Relaxed structures from a DFT study of CH3CH2OH adsorbed on Rh(111) precovered with 3.0 CH2CHCH2 per nm²

They can include metastable forms and reference structures, such as a clean host or a free molecule. Learned potentials proposed many of the starting structures, and made any amorphous part.

A slab (C11H21ORh64), relaxed in rev-vdW-DF2 with the first 32 atoms held:
97
Lattice="10.7803 0 0 -5.3901 9.336 0 0 0 25" pbc="T T F"
Rh 0 1.556 6
Rh 2.695 1.556 6
Rh 5.39 1.556 6
Rh 8.085 1.556 6
Rh -1.347 3.89 6
Rh 1.347 3.89 6
Rh 4.043 3.89 6
Rh 6.738 3.89 6
Rh -2.695 6.224 6
Rh 0 6.224 6
Rh 2.695 6.224 6
Rh 5.39 6.224 6
Rh -4.043 8.558 6
Rh -1.348 8.558 6
Rh 1.348 8.558 6
Rh 4.043 8.558 6
Rh 1.347 0.778 8.2
Rh 4.043 0.778 8.2
Rh 6.738 0.778 8.2
Rh 9.433 0.778 8.2
Rh 0 3.112 8.2
Rh 2.695 3.112 8.2
Rh 5.39 3.112 8.2
Rh 8.085 3.112 8.2
Rh -1.347 5.446 8.2
Rh 1.347 5.446 8.2
Rh 4.043 5.446 8.2
Rh 6.738 5.446 8.2
Rh -2.695 7.78 8.2
Rh 0 7.78 8.2
Rh 2.695 7.78 8.2
Rh 5.39 7.78 8.2
Rh 2.695 0.006 10.344
Rh 5.392 0.017 10.372
Rh 8.08 0.009 10.36
Rh 10.771 0.013 10.368
Rh 1.331 2.344 10.38
Rh 4.046 2.347 10.387
Rh 6.735 2.32 10.393
Rh 9.428 2.33 10.384
Rh 0.003 4.677 10.359
Rh 2.7 4.672 10.399
Rh 5.375 4.659 10.363
Rh 8.074 4.66 10.363
Rh -1.344 6.998 10.39
Rh 1.345 7.003 10.386
Rh 4.017 7.002 10.386
Rh 6.728 6.997 10.372
Rh 2.667 1.545 12.492
Rh -1.363 3.922 12.498
Rh 1.335 3.887 12.5
Rh 6.743 3.904 12.503
Rh 5.38 6.225 12.51
Rh -4.033 8.557 12.506
Rh -1.369 8.569 12.501
Rh 1.337 8.592 12.495
Rh 4.056 8.55 12.498
Rh 8.106 1.563 12.642
Rh 4.044 3.881 12.638
Rh -2.707 6.242 12.574
Rh -0.007 6.242 12.62
Rh 5.372 1.545 12.729
Rh 0.013 1.563 12.724
Rh 2.688 6.256 12.733
H 7.613 4.971 14.637
C 9.947 1.072 14.72
C 8.566 1.552 14.705
C 5.248 2.464 14.748
C 4.17 3.449 14.701
C 1.698 5.865 14.742
C 0.312 6.306 14.699
C 5.042 1.058 14.796
C 0.303 1.923 14.814
C 2.815 6.743 14.813
H 10.098 -0.001 14.908
H 4.029 0.683 14.98
H 6.246 2.84 14.998
H 3.195 3.055 15.023
H 1.87 4.806 14.965
O -2.851 5.849 14.967
H 0.141 7.341 15.029
H 2.619 7.804 15.009
H 8.459 2.582 15.077
H 0.142 2.977 15.068
H -0.421 5.613 15.127
H 5.955 6.518 15.053
H -3.301 8.464 15.135
H 5.834 0.413 15.185
H 7.85 0.866 15.177
H 1.249 1.504 15.169
H 4.415 4.4 15.192
H 3.754 6.376 15.233
C 6.858 6.486 15.698
C -3.481 7.884 16.059
H 6.635 5.883 16.597
H -2.552 7.865 16.648
H -4.261 8.393 16.647

A slab (C11H21ORh64), relaxed in rev-vdW-DF2 with the first 32 atoms held:
97
Lattice="10.7803 0 0 -5.3901 9.336 0 0 0 25" pbc="T T F"
Rh 0 1.556 6
Rh 2.695 1.556 6
Rh 5.39 1.556 6
Rh 8.085 1.556 6
Rh -1.347 3.89 6
Rh 1.347 3.89 6
Rh 4.043 3.89 6
Rh 6.738 3.89 6
Rh -2.695 6.224 6
Rh 0 6.224 6
Rh 2.695 6.224 6
Rh 5.39 6.224 6
Rh -4.043 8.558 6
Rh -1.348 8.558 6
Rh 1.348 8.558 6
Rh 4.043 8.558 6
Rh 1.347 0.778 8.2
Rh 4.043 0.778 8.2
Rh 6.738 0.778 8.2
Rh 9.433 0.778 8.2
Rh 0 3.112 8.2
Rh 2.695 3.112 8.2
Rh 5.39 3.112 8.2
Rh 8.085 3.112 8.2
Rh -1.347 5.446 8.2
Rh 1.347 5.446 8.2
Rh 4.043 5.446 8.2
Rh 6.738 5.446 8.2
Rh -2.695 7.78 8.2
Rh 0 7.78 8.2
Rh 2.695 7.78 8.2
Rh 5.39 7.78 8.2
Rh 4.032 2.34 10.344
Rh 2.671 0.003 10.373
Rh 5.395 0 10.359
Rh 10.772 0.003 10.387
Rh -1.35 2.342 10.36
Rh 6.742 2.344 10.367
Rh 1.335 2.355 10.374
Rh -0.007 4.659 10.398
Rh 2.683 4.68 10.387
Rh 5.396 4.679 10.383
Rh 8.078 4.664 10.387
Rh -1.346 6.99 10.352
Rh 1.354 6.992 10.367
Rh 4.031 7.006 10.399
Rh 6.725 7.011 10.36
Rh 2.713 9.334 10.395
Rh 5.364 1.548 12.502
Rh -0.008 1.591 12.5
Rh 2.696 1.551 12.504
Rh 8.059 1.551 12.505
Rh 4.051 3.873 12.499
Rh -0.039 6.249 12.509
Rh 5.382 6.222 12.505
Rh -2.703 6.26 12.505
Rh -1.354 8.562 12.517
Rh 1.32 8.564 12.526
Rh -1.386 3.903 12.635
Rh 2.677 6.219 12.623
Rh -4.036 8.577 12.628
Rh 1.356 3.881 12.726
Rh 6.701 3.893 12.715
Rh 4.036 8.59 12.736
H 4.247 0.907 14.686
C 7.555 3.369 14.708
C -1.871 3.911 14.696
C 1.437 4.821 14.739
C 2.503 5.817 14.692
C 5.048 8.166 14.742
C -4.339 8.586 14.711
C 1.668 3.42 14.806
C 6.373 4.153 14.817
C 3.945 9.061 14.819
H 7.449 2.287 14.88
H 9.55 0.782 15.022
H 2.682 3.061 15.017
H -1.806 4.953 15.046
H 0.432 5.192 14.97
H 3.478 5.439 15.033
H 4.858 7.108 14.958
H 1.244 0.272 15.068
H 6.475 5.207 15.099
H -3.629 7.861 15.128
H 0.879 2.766 15.184
H -1.124 3.264 15.174
H 5.46 3.656 15.156
H 2.236 6.774 15.157
H 3.001 8.71 15.24
H 0.836 9.228 15.229
H -1.143 7.739 15.339
O 4.594 1.141 15.584
C 5.449 0.075 16.004
C -0.697 8.12 16.276
H -0.016 7.345 16.666
H 5.955 0.438 16.913
H -1.501 8.284 17.009

A slab (C11H21ORh64), relaxed in rev-vdW-DF2 with the first 32 atoms held:
97
Lattice="10.7803 0 0 -5.3901 9.336 0 0 0 25" pbc="T T F"
Rh 0 1.556 6
Rh 2.695 1.556 6
Rh 5.39 1.556 6
Rh 8.085 1.556 6
Rh -1.347 3.89 6
Rh 1.347 3.89 6
Rh 4.043 3.89 6
Rh 6.738 3.89 6
Rh -2.695 6.224 6
Rh 0 6.224 6
Rh 2.695 6.224 6
Rh 5.39 6.224 6
Rh -4.043 8.558 6
Rh -1.348 8.558 6
Rh 1.348 8.558 6
Rh 4.043 8.558 6
Rh 1.347 0.778 8.2
Rh 4.043 0.778 8.2
Rh 6.738 0.778 8.2
Rh 9.433 0.778 8.2
Rh 0 3.112 8.2
Rh 2.695 3.112 8.2
Rh 5.39 3.112 8.2
Rh 8.085 3.112 8.2
Rh -1.347 5.446 8.2
Rh 1.347 5.446 8.2
Rh 4.043 5.446 8.2
Rh 6.738 5.446 8.2
Rh -2.695 7.78 8.2
Rh 0 7.78 8.2
Rh 2.695 7.78 8.2
Rh 5.39 7.78 8.2
Rh 8.084 0.005 10.344
Rh 0.003 0.017 10.37
Rh 2.691 0.009 10.36
Rh 5.38 0.013 10.368
Rh -1.345 2.347 10.387
Rh 1.344 2.322 10.396
Rh 4.038 2.331 10.386
Rh 6.721 2.344 10.379
Rh -2.691 4.672 10.398
Rh -0.016 4.659 10.364
Rh 2.685 4.662 10.363
Rh 5.393 4.677 10.36
Rh -1.376 7.003 10.384
Rh 1.335 6.997 10.372
Rh 4.047 6.999 10.389
Rh 6.735 7.004 10.386
Rh 8.058 1.544 12.492
Rh 1.354 3.909 12.501
Rh 4.029 3.923 12.499
Rh 6.725 3.885 12.499
Rh -0.012 6.221 12.513
Rh -1.335 8.549 12.5
Rh -4.053 8.594 12.496
Rh 1.355 8.552 12.509
Rh 4.024 8.569 12.497
Rh 2.716 1.566 12.638
Rh -1.348 3.882 12.639
Rh 2.69 6.236 12.57
Rh 5.382 6.244 12.622
Rh -0.018 1.547 12.727
Rh 5.406 1.558 12.724
Rh -2.705 6.256 12.732
C 4.541 1.08 14.719
C 3.179 1.605 14.7
C -0.138 2.472 14.744
C -1.224 3.448 14.701
H 1.466 5.806 14.674
C 7.078 5.85 14.74
C 5.689 6.287 14.702
C -0.339 1.065 14.796
C 5.709 1.887 14.816
C -2.588 6.732 14.812
H 4.654 0.002 14.904
H 9.428 0.69 14.981
H 3.101 2.649 15.042
H 0.857 2.859 14.988
H 8.584 3.045 15.022
H 7.255 4.791 14.958
O 2.363 6.119 14.955
H 5.523 7.32 15.041
H -2.786 7.792 15.013
H 1.813 8.136 14.957
H 5.59 2.945 15.079
H 4.96 5.584 15.124
H 0.455 0.422 15.183
H 2.442 0.952 15.185
H 6.64 1.431 15.165
H -0.987 4.399 15.195
H -1.643 6.369 15.221
C 2.206 7.369 15.661
H 3.226 7.667 15.947
H 0.282 6.933 16.557
C 1.3 7.221 16.867
H 1.226 8.178 17.405
H 1.682 6.457 17.56

A slab (C11H21ORh64), relaxed in rev-vdW-DF2 with the first 32 atoms held:
97
Lattice="10.7803 0 0 -5.3901 9.336 0 0 0 25" pbc="T T F"
Rh 0 1.556 6
Rh 2.695 1.556 6
Rh 5.39 1.556 6
Rh 8.085 1.556 6
Rh -1.347 3.89 6
Rh 1.347 3.89 6
Rh 4.043 3.89 6
Rh 6.738 3.89 6
Rh -2.695 6.224 6
Rh 0 6.224 6
Rh 2.695 6.224 6
Rh 5.39 6.224 6
Rh -4.043 8.558 6
Rh -1.348 8.558 6
Rh 1.348 8.558 6
Rh 4.043 8.558 6
Rh 1.347 0.778 8.2
Rh 4.043 0.778 8.2
Rh 6.738 0.778 8.2
Rh 9.433 0.778 8.2
Rh 0 3.112 8.2
Rh 2.695 3.112 8.2
Rh 5.39 3.112 8.2
Rh 8.085 3.112 8.2
Rh -1.347 5.446 8.2
Rh 1.347 5.446 8.2
Rh 4.043 5.446 8.2
Rh 6.738 5.446 8.2
Rh -2.695 7.78 8.2
Rh 0 7.78 8.2
Rh 2.695 7.78 8.2
Rh 5.39 7.78 8.2
Rh 8.087 0.005 10.349
Rh 0.005 0.003 10.387
Rh 5.378 0 10.354
Rh -1.335 2.333 10.379
Rh 1.331 2.341 10.398
Rh 4.022 2.336 10.355
Rh 6.744 2.36 10.382
Rh 0.001 4.665 10.361
Rh 2.685 4.676 10.385
Rh 5.394 4.672 10.367
Rh 8.079 4.67 10.388
Rh -4.045 7.01 10.391
Rh -1.357 6.988 10.382
Rh 1.348 6.997 10.366
Rh 4.04 6.987 10.386
Rh -2.717 9.333 10.365
Rh 8.061 1.549 12.511
Rh 2.711 1.563 12.506
Rh 5.378 1.551 12.507
Rh -1.337 3.881 12.506
Rh 4.045 3.869 12.508
Rh 5.362 6.232 12.508
Rh -0.018 6.257 12.51
Rh -1.354 8.57 12.524
Rh 1.327 8.59 12.509
Rh 4.002 8.553 12.496
Rh 1.356 3.899 12.615
Rh -2.667 6.215 12.628
Rh -4.056 8.562 12.633
Rh -0.03 1.547 12.734
Rh 6.722 3.885 12.701
Rh 2.688 6.245 12.716
H 4.122 1.25 14.744
C 1.546 4.279 14.688
C 6.836 4.984 14.706
C 1.703 5.727 14.681
C -2.712 5.755 14.689
C -4.3 8.882 14.705
C 0.735 0.959 14.756
C -0.6 1.447 14.803
C 6.756 3.571 14.821
H 0.787 6.325 14.811
C 2.949 6.398 14.829
H 5.912 5.558 14.865
H 9.367 0.731 14.978
H 1.547 1.646 15.017
H -1.815 5.184 14.976
H 5.692 8.193 15.045
H 7.663 3.024 15.103
H 2.422 3.728 15.06
H 0.607 3.935 15.139
H -0.789 2.444 15.208
H 5.819 3.12 15.158
H 3.807 5.809 15.168
H -2.761 6.725 15.192
H 2.948 7.442 15.156
H -3.323 8.67 15.155
H -0.793 8.078 15.324
H 6.147 0.676 15.602
O 4.2 1.434 15.714
C 5.239 0.594 16.233
C -0.578 8.475 16.333
H 0.224 7.862 16.777
H -1.481 8.373 16.953
H 5.481 1.001 17.227

A slab (C9H15Rh64), relaxed in rev-vdW-DF2 with the first 32 atoms held:
88
Lattice="10.7803 0 0 -5.3901 9.336 0 0 0 25" pbc="T T F"
Rh 0 1.556 6
Rh 2.695 1.556 6
Rh 5.39 1.556 6
Rh 8.085 1.556 6
Rh -1.347 3.89 6
Rh 1.347 3.89 6
Rh 4.043 3.89 6
Rh 6.738 3.89 6
Rh -2.695 6.224 6
Rh 0 6.224 6
Rh 2.695 6.224 6
Rh 5.39 6.224 6
Rh -4.043 8.558 6
Rh -1.348 8.558 6
Rh 1.348 8.558 6
Rh 4.043 8.558 6
Rh 1.347 0.778 8.2
Rh 4.043 0.778 8.2
Rh 6.738 0.778 8.2
Rh 9.433 0.778 8.2
Rh 0 3.112 8.2
Rh 2.695 3.112 8.2
Rh 5.39 3.112 8.2
Rh 8.085 3.112 8.2
Rh -1.347 5.446 8.2
Rh 1.347 5.446 8.2
Rh 4.043 5.446 8.2
Rh 6.738 5.446 8.2
Rh -2.695 7.78 8.2
Rh 0 7.78 8.2
Rh 2.695 7.78 8.2
Rh 5.39 7.78 8.2
Rh 4.033 2.339 10.345
Rh 2.672 0.003 10.373
Rh 5.394 -0.001 10.358
Rh 10.771 0.004 10.386
Rh -1.351 2.342 10.359
Rh 6.74 2.345 10.37
Rh 1.336 2.354 10.376
Rh -0.008 4.66 10.398
Rh 2.682 4.679 10.386
Rh 5.396 4.679 10.382
Rh 8.077 4.664 10.387
Rh -1.346 6.992 10.356
Rh 1.354 6.992 10.367
Rh 4.031 7.007 10.399
Rh 6.725 7.011 10.36
Rh 2.711 9.334 10.393
Rh 2.7 1.55 12.506
Rh 5.362 1.542 12.507
Rh -0.009 1.59 12.498
Rh 8.057 1.551 12.503
Rh 4.051 3.87 12.498
Rh -0.04 6.249 12.51
Rh 5.382 6.222 12.503
Rh -2.703 6.262 12.506
Rh -1.352 8.565 12.521
Rh 1.318 8.563 12.523
Rh -1.387 3.902 12.633
Rh 2.678 6.217 12.62
Rh -4.04 8.577 12.626
Rh 1.354 3.88 12.723
Rh 6.701 3.894 12.72
Rh 4.035 8.588 12.735
C 7.545 3.392 14.712
C -1.87 3.91 14.694
C 1.433 4.824 14.734
C 2.505 5.813 14.688
C 5.003 8.187 14.743
C -4.383 8.611 14.704
C 1.653 3.42 14.799
C 6.382 4.208 14.81
C 3.899 9.082 14.811
H 7.422 2.316 14.897
H 1.19 0.303 15.047
H 9.503 0.804 15.007
H 2.667 3.055 15
H -1.787 4.951 15.043
H 0.432 5.201 14.967
H 3.479 5.429 15.027
H 4.817 7.132 14.971
H 6.508 5.263 15.081
H -3.668 7.898 15.135
H 0.862 2.771 15.182
H -1.135 3.25 15.173
H 5.45 3.753 15.155
H 2.244 6.77 15.155
H 2.947 8.737 15.221
